Simulation summary

Compound; Symmetry; Theory; Remark; Net magnetic moment [μB/atom]
T2-Ta5SiB2; -; PBE; -; 0.0
BaTaO2N; Pmc21; PBE; -; 0.0
Ba2FeO4; P21/c; r2SCAN+U; -; 0.0
SrLaCu2O4; I4/mmm, tetragonal; PBE; -; 0.0
BaNb2(CN)8; P422, tetragonal; PBEsol; -; 0.0
Zr5Al3O; P6_3/mcm, hexagonal; r2SCAN; -; 0.0
Ca(OH)2 (calcium dihydroxide); Pmn2_1, orthorhombic; r2SCAN+D3; -; 0.0
Zn2SiSe4; I-42m, tetragonal; HSEsol; -; 0.0
Sm2CoMnO6; P2_1/c, monoclinic; r2SCAN+U; 4f moments left out; 0.6
CsMg3HgBi3; Pmm2, orthorhombic; r2SCAN+rVV10; -; 0.0
ThMgAl; Imma, orthorhombic; r2SCAN; -; 0.0
Ba2Mn2NiSb4; P4mm, tetragonal; PBE; -; 0.0
Ir3Se2Br5; P3, trigonal; r2SCAN+D4; -; 0.0
TaPtSi; P-62m, hexagonal; PBE; -; 0.0
Lu2O3 (lutetium sesquioxide); R-3c, rhombohedral; HSE06; -; 0.0
TiV2GeB4; P-6m2, hexagonal; r2SCAN; -; 0.0
MnReBr6; Imm2, orthorhombic; r2SCAN+U+rVV10; -; 0.0
Rb2KWO3F3; Fmm2, orthorhombic; r2SCAN; -; 0.0
Be3Cd2Si5P10; C2, monoclinic; PBE; -; 0.0
AgTe3; P21/c; r2SCAN; -; 0.0
K2PtCl6-type dirubidium hexafluoromanganate; -; PBE; -; 0.0
CaRu2O6; P-31m, trigonal; r2SCAN; -; 0.0
rhombohedral perovskite cesium tribromogermanate; -; HSE06+D3; -; 0.0
GdMg2Pd; Cmcm, orthorhombic; PBE; -; 0.0